Compound & Space group & Functional & Result \\
\hline
FrInSn & P4/nmm & r2SCAN & nearest neighbours (In–Sn) 3.05 Å; nearest neighbours (Fr–Sn) 3.87 Å \\
Y6Ir5Zn & Immm & r2SCAN & volume 20.3 Å³/atom \\
Y3RhPt2In2Sn & Amm2 & r2SCAN & interband ε2 (3 eV) 14; interband ε2 (5 eV) 8.5 \\
GaAu$_{2}$ & Cmc2$_{1}$ & r2SCAN & elastic constant (C44) 38.9 GPa; elastic constant (C55) 37.1 GPa; elastic constant (C66) 17.6 GPa \\
OsBaF$_{6}$ & R$\bar{3}$ & r2SCAN & density 6.39 g/cm³ \\
SnPbCd$_{2}$K$_{4}$ & Amm2 & r2SCAN & distance to the next valence band 0.45 eV \\
La$_{2}$LiFrO$_{4}$ & Cmcm & r2SCAN shifted to the HSE06 gap & refractive index at 589 nm (along a) 1.99; refractive index at 589 nm (along b) 1.97; refractive index at 589 nm (along c) 1.99 \\
SnTa$_{6}$Sb & Pm$\bar{3}$ & r2SCAN & states at Fermi level with spin-orbit coupling 0.80 per eV per atom \\
InIr$_{2}$La$_{2}$ & P4/mbm & r2SCAN & colour CIELAB (L*) 80; colour CIELAB (a*) 1; colour CIELAB (b*) 2; colour CIELAB (C*) 2 \\
InSn4 & Immm & r2SCAN & volume 27.3 Å³/atom \\
Rb2CeCuCl8 & P-1 & r2SCAN+rVV10 & nearest neighbours (Cu–Cl) 2.21 Å; nearest neighbours (Ce–Cl) 2.59 Å; nearest neighbours (Rb–Cl) 3.20 Å \\
GaAgMg & P$\bar{6}$2m & r2SCAN & colour CIELAB (L*) 87; colour CIELAB (a*) 0.00; colour CIELAB (b*) -5; colour CIELAB (C*) 5 \\
CuSiF6·4H2O & P21/c & r2SCAN+rVV10 & elastic constant (C11) 24.8 GPa; elastic constant (C12) 17.0 GPa; elastic constant (C13) 20.1 GPa; elastic constant (C22) 62.4 GPa; elastic constant (C23) 22.8 GPa; elastic constant (C33) 58.4 GPa \\
GeTeSe & Pmm2 & r2SCAN+rVV10 & interband ε2 (0.5 eV) 4.5; interband ε2 (0.75 eV) 1.6; interband ε2 (1 eV) 1.4; interband ε2 (1.25 eV) 1.8; interband ε2 (1.5 eV) 2.4; interband ε2 (2 eV) 6.3 \\
TlNbO$_{8}$P$_{2}$ & P2$_{1}$/c & r2SCAN & electrons per atom (filled shells, Tl 6s) 1.9; band centre from the valence band top (filled shells, Tl 6s) -1.91 eV; electrons per atom (filled shells, Tl 6p) 0.5; band centre from the valence band top (filled shells, Tl 6p) -2.80 eV; electrons per atom (filled shells, Nb 4d) 2.6; band centre from the valence band top (filled shells, Nb 4d) -4.16 eV \\
AgCuPd$_{2}$ & P4/mmm & r2SCAN & field gradient Vzz (Pd) -1.06 ×10²¹ V/m²; field gradient's asymmetry (Pd) 0.00; quadrupole coupling size (Pd) 17.0 MHz; highest NQR line (Pd) 5.10 MHz; field gradient Vzz (Cu) -1.03 ×10²¹ V/m²; field gradient's asymmetry (Cu) 0.00 \\
VCaK$_{2}$Cl$_{6}$ & Fm$\bar{3}$m & HSE06 & sizes of the largest moments within atomic spheres (V) 2.48 μB \\
Ga$_{4}$Ni$_{3}$La & P4/mmm & r2SCAN & quadrupole coupling size (Ga) 14.7 MHz; highest NQR line (Ga) 7.92 MHz \\
La3Au2Ga9 & Immm & r2SCAN & nearest neighbours (Ga–Ga) 2.59 Å; nearest neighbours (Au–Ga) 2.63 Å; nearest neighbours (La–Ga) 3.18 Å \\
CuHPO$_{3}$·2H$_{2}$O & P2$_{1}$2$_{1}$2$_{1}$ & r2SCAN & bulk over shear modulus 2.54; longitudinal sound speed 5.37 km/s; transverse sound speed 2.73 km/s; mean sound speed 3.05 km/s; Debye temperature 435 K; minimum lattice thermal conductivity 1.4 W/(m K) \\
SnCu$_{5}$ & C2/m & r2SCAN & resistivity times mean free path along worst axis 8.96 ×10⁻¹⁶ Ω m² \\
Ga$_{4}$Ir$_{2}$ZrY & Amm2 & r2SCAN & mean Bader basin volume (Y) 14.3 Å³; mean Bader basin volume (Zr) 14.9 Å³; mean Bader basin volume (Ir) 23.6 Å³; mean Bader basin volume (Ga) 15.6 Å³ \\
SrPtGe2 & Cmcm & r2SCAN & plasma frequency 4.54 eV; rms Fermi velocity 6.40 ×10⁵ m/s; resistivity times mean free path 16.0 ×10⁻¹⁶ Ω m²; lowest plasma frequency 2.53 eV; highest plasma frequency 5.70 eV; resistivity times mean free path along best axis 10.3 ×10⁻¹⁶ Ω m² \\
InRhPuO6 & P-31c, No. 163 & r2SCAN+U & mean Bader basin volume (In) 11.8 Å³; mean Bader basin volume (Rh) 11.2 Å³; mean Bader basin volume (Pu) 14.0 Å³; mean Bader basin volume (O) 12.5 Å³ \\